We ran SevenNet-l3i5+D3(BJ) (machine-learned potential) on Al4Ga3InN8 (P1) and found that its formation energy per atom is -1.0 eV/atom.

We ran DFT (PBE) on LaTaO4 (Cmc21) (remark: doubtful: it includes the strain energy of another functional's geometry) and found that its formation energy per atom is -3.2 eV/atom.